Simulation summary

crystal  symmetry  case  functional  remark  result
TaTe2  P6_3/mmc  arsenic-for-tellurium substitution, 1/16 substitution  PBE+D3(BJ)  -  mean distance from the doped site to its 3 nearest neighbours 2.579 Å
PbHg2Zn3Se6  Cm  -  PBE  -  lattice constant a 15.32 Å; lattice constant b 4.165 Å; lattice constant c 11.26 Å
WMo3N4  P-6m2  (11-20) surface, 7.1 Å film  PBEsol  -  density of states within about 0.2 eV of the Fermi level 0.586 states/eV per atom
AgYF4  R-3m  (11-20)-oriented surface, 7.9 Å slab  PBE  -  electron affinity 3.48 eV
HgAlInSe4  C2  -  PBEsol  -  mean distance from Al to its 4 nearest neighbours 2.410 Å
HfSSe  P3m1  arsenic-for-sulfur substitution, 1/9 substitution  PBE+D3(BJ)  -  lattice constant a 3.653 Å; lattice constant c 5.880 Å; mean distance from the doped site to its 3 nearest neighbours 2.653 Å; change in volume per atom -0.939 %
PtNi  -  slab cut parallel to the (110) plane, approximately 12 Å thick, {100} in cubic notation, with iron replacing the outermost platinum  PBEsol  -  density of states within about 0.2 eV of the Fermi level 1.309 states/eV per atom; spin polarisation near the Fermi level -63.08 %; largest spin moment on one atom 3.167 μB
frankdicksonite (BaF2)  -  yttrium-for-barium substitution, 1/8 substitution  vdW-DF-C09  -  substitution energy 1.95 eV
SnTiS2Se2  P3m1  chlorine-for-sulfur substitution (next to 3 Sn), 1/8 substitution  PBE0  doubtful  net spin moment of the cell 0.499 μB; largest spin moment on one atom 0.041 μB
ordered Hf0.5Zr0.5I4  P2  -  r²SCAN  doubtful: it includes the strain energy of another functional's geometry  energy of mixing from HfI4 and ZrI4 in the P2/c structure -0.125 meV/atom
ZrSn3S8  P2/m  -  r2SCAN+D3(BJ)  -  mean spacing of the layers 5.929 Å
ScZr3Si4  Imm2  (100) surface, 3.8 Å film  PBE  -  density of states within about 0.2 eV of the Fermi level 0.993 states/eV per atom